DFT results

compound	space group	functional	result
CuAgSe	Cmcm, No. 63	r2SCAN	formation energy -0.11 eV/atom
Ca$_6$PN$_2$I$_3$	C2/m, No. 12	r2SCAN+rVV10	nearest neighbours (Ca–N) 2.51 Å; nearest neighbours (Ca–P) 2.79 Å; nearest neighbours (Ca–I) 3.16 Å
CrMo$_3$	Fm$\bar{3}$m, No. 225	r2SCAN+SOC	orbital moments (spins along a, Cr) -0.006 μB
ZnAuAg$_3$	C2/m, No. 12	r2SCAN	unscreened plasma energy of free electrons 7.49 eV; least unscreened plasma energy over polarisations 7.06 eV; plasmonic quality −ε1/ε2 at 633 nm 4.4; sunlight absorbed by an opaque piece 14 %; daylight through a 10 nm film 48 %; width of hyperbolic range 0.00 eV
SrZr(PO4)2	C2/m	r2SCAN	gap slope with pressure 21.3 meV/GPa; computed gap slope with log volume -1.22 eV; computed least direct gap slope with log volume -1.22 eV; hydrostatic bulk modulus 57.6 GPa
Pd$_3$RhCa$_2$As$_4$	P$\bar{4}$m2, No. 115	r2SCAN	mean Bader basin volume (Ca) 13.9 Å³; mean Bader basin volume (Rh) 19.8 Å³; mean Bader basin volume (Pd) 19.9 Å³; mean Bader basin volume (As) 20.2 Å³
RbK2Ni2F7	I4/mmm	r2SCAN+U	hole mass (in the ab plane) 24 m_e
PbSnAs$_2$O$_8$	C2/m, No. 12	HSE06	computed least direct gap 4.76 eV; computed band gap with spin-orbit coupling 4.32 eV; computed least direct gap with spin-orbit coupling 4.65 eV
Cr$_2$VSi$_6$	C222, No. 21	r2SCAN	quadrupole coupling size (Cr) 8.73 MHz; highest NQR line (Cr) 4.37 MHz
Pd$_4$Ba$_3$Sb$_4$	Pmmm, No. 47	r2SCAN+rVV10	bulk modulus 67 GPa
Cu$_2$BaSi$_2$	Cmcm, No. 63	r2SCAN	states at the Fermi level per eV per atom of its element (Ba 5d) 0.42; states at the Fermi level per eV per atom of its element (Cu 3d) 0.13; states at the Fermi level per eV per atom of its element (Si 3p) 0.51
Zn$_2$Pt$_8$Ta	C2/m, No. 12	r2SCAN	quadrupole coupling size (Zn) 6.47 MHz; highest NQR line (Zn) 1.87 MHz